Computed values

a-SiO2 with 1.4 free OH/nm², one impact of a neutral 5 eV H atom, θ = 0° from the surface normal, impact parameter b = 0.34 Å (O, depth 0.6 Å) and 1.46 Å (Si, depth 1.2 Å), T_slab = 0 K, depth = 0 at the topmost host atom, negative above / r2SCAN molecular dynamics (remark: one trajectory, not a mean; a learned potential made the glass) / gain in potential energy (at 0.3 fs): -0.02 eV / gain in potential energy (at 2.3 fs): 0.04 eV / gain in potential energy (at 4.4 fs): 0.48 eV / gain in potential energy (at 6.7 fs): 1.62 eV / gain in potential energy (at 8.2 fs): 3.77 eV / gain in potential energy (at 9.9 fs): 1.49 eV
bare Cu(111), one impact of a neutral 25 eV Ar atom, incident along the normal, aimed at a point 0.1 Å from the highest Cu atom, on a line that passes 0.10 Å from Cu at the top and 1.36 Å from Cu 2.1 Å below the top, slab at 0 K, depths below the host's highest atom, negative above it / r2SCAN molecular dynamics (remark: one trajectory, not a mean) / gain in potential energy (at 46.7 fs): 11.19 eV / gain in potential energy (at 62.3 fs): 7.32 eV / gain in potential energy (at 78.6 fs): 11.49 eV / gain in potential energy (at 94.9 fs): 11.00 eV / gain in potential energy (at 135.6 fs): 13.82 eV / gain in potential energy (at 176.7 fs): 11.00 eV
bare p(2×2) buckled-dimer (100) surface of silicon modified by adding 3.4 HF per square nanometer, recoil ejection of F from the surface, 6.819 eV F recoil perpendicular to and away from the surface, outermost site, 1 F–Si surface bond, cell area 1.18 nm², 0 K, one run / r2SCAN molecular dynamics / gain in potential energy (at 6.76 fs): 1.56 eV / gain in potential energy (at 14.87 fs): 3.23 eV / gain in potential energy (at 23.87 fs): 4.33 eV / gain in potential energy (at 35.87 fs): 5.16 eV / gain in potential energy (at 50.87 fs): 5.66 eV / gain in potential energy (at 67.37 fs): 5.73 eV
bare W(100) slab, one impact of a neutral 25 eV He atom, incidence: normal, impact parameters: 0.70 Å (first-layer W) and 1.57 Å (W, 1.5 Å deep), slab temperature: 0 K, depth origin: topmost host atom, positive downward / r2SCAN molecular dynamics (remark: one trajectory, not a mean) / gain in potential energy (at 82.6 fs): 0.73 eV
Si0.5Ge0.5(100)-(2×1), with one H on each dimer atom, then modified (H replaced by F: 3.3 per nm²), recoil ejection of SiF from the surface, SiF with 3 Si-Ge bonds to the surface given 7.502 eV of translational energy straight out along the normal, its Si starting 1.52 Å under the highest atom, single run in a 1.22 nm² cell at 0 K / r2SCAN molecular dynamics / gain in potential energy (at 10.3 fs): 1.07 eV / gain in potential energy (at 20.8 fs): 2.87 eV / gain in potential energy (at 32.8 fs): 4.20 eV / gain in potential energy (at 47.8 fs): 4.72 eV / gain in potential energy (at 65.8 fs): 4.94 eV / gain in potential energy (at 85.3 fs): 5.32 eV
bare α-Al2O3(0001), recoil ejection of Al from the surface, kick along the outward normal to the Al atom, which has 6 Al-O bonds to the surface and lies 1.01 Å below the highest atom, 1.37 nm² cell at 0 K, one trajectory after a recoil of 25.2 eV / r2SCAN molecular dynamics / gain in potential energy (at 34.21 fs): 13.78 eV / gain in potential energy (at 40.36 fs): 15.10 eV / gain in potential energy (at 48.51 fs): 16.46 eV / gain in potential energy (at 56.12 fs): 17.15 eV / gain in potential energy (at 66.42 fs): 18.57 eV / gain in potential energy (at 78.17 fs): 20.10 eV
clean monoclinic HfO2(-111) surface, one impact of a neutral 35 eV Ar atom, θ = 0° from the surface normal, impact parameter b = 0.80 Å (O, depth 1.2 Å) and 1.59 Å (Hf, depth 1.2 Å), T_slab = 0 K, depth = 0 at the topmost host atom, negative above / r2SCAN molecular dynamics (remark: one trajectory, not a mean) / gain in potential energy (at 1 fs): -0.03 eV / gain in potential energy (at 6 fs): -0.05 eV / gain in potential energy (at 11 fs): 0.11 eV / gain in potential energy (at 16 fs): 1.39 eV / gain in potential energy (at 21.3 fs): 7.31 eV / gain in potential energy (at 29.2 fs): 16.72 eV
graphite(0001), one impact of a neutral 30 eV Ar atom, incident along the normal, on a line that passes 0.70 Å from C at the top and 0.72 Å from C at the top, slab at 0 K, depths below the host's highest atom, negative above it / r2SCAN molecular dynamics (remark: one trajectory, not a mean) / gain in potential energy (at 71 fs): 19.44 eV / gain in potential energy (at 96.4 fs): 14.18 eV / gain in potential energy (at 118 fs): 13.26 eV / gain in potential energy (at 137.3 fs): 9.49 eV / gain in potential energy (at 156.9 fs): 9.12 eV / gain in potential energy (at 198.5 fs): 12.08 eV
bare Pt(111) slab, one impact of a neutral 6.8 eV Xe atom, incidence angle 30° from the surface normal, impact parameters 0.92 and 1.86 Å to two top-layer Pt atoms, slab at 0 K, depth measured from the topmost host atom, positive inward / r2SCAN molecular dynamics (remark: one trajectory, not a mean) / gain in potential energy (at 347.8 fs): 1.52 eV
Si3N4(0001) (β phase, OH coverage: 6.0 nm⁻², NH coverage: 6.0 nm⁻²), recoil ejection of Si(OH) from the surface, Si(OH) with 3 Si-N bonds to the surface given 22.09 eV of translational energy straight out along the normal, its Si starting 1.31 Å under the highest atom, single run in a 1.50 nm² cell at 0 K / r2SCAN molecular dynamics / gain in potential energy (at 59.42 fs): 14.97 eV / gain in potential energy (at 72.65 fs): 15.28 eV / gain in potential energy (at 87.98 fs): 15.19 eV
clean AlN(10-10) surface, recoil ejection of Al from the surface, Al atom 0.21 Å below the topmost atom, with 3 Al-N bonds to the surface, 13.92 eV recoil along the outward surface normal, 0.93 nm² cell, 0 K, single trajectory / r2SCAN molecular dynamics / gain in potential energy (at 54.19 fs): 10.68 eV / gain in potential energy (at 67.59 fs): 11.15 eV / gain in potential energy (at 83.06 fs): 11.86 eV
Cl/Ge(100)-(2×1) (two Cl per dimer, one on each atom), recoil ejection of GeCl from the surface, single trajectory, recoil energy 6.496 eV, whole GeCl group kicked along the outward surface normal, 3 Ge–Ge bonds to the surface, group's Ge atom 2.03 Å below the topmost atom, 1.28 nm² cell, 0 K / r2SCAN molecular dynamics / gain in potential energy (at 168.67 fs): 4.69 eV / gain in potential energy (at 213.33 fs): 4.94 eV
bare Mo(110) slab, recoil ejection of Mo from the surface, Mo PKA (outermost, 10 Mo–Mo bonds to the surface), E_PKA = 8.041 eV at 0° to the outward normal, 0.84 nm² cell, 0 K, 1 trajectory / r2SCAN molecular dynamics / gain in potential energy (at 14.4 fs): 0.99 eV / gain in potential energy (at 26.79 fs): 2.09 eV / gain in potential energy (at 43.26 fs): 3.33 eV / gain in potential energy (at 62.05 fs): 4.45 eV / gain in potential energy (at 80.08 fs): 5.36 eV / gain in potential energy (at 105.96 fs): 6.30 eV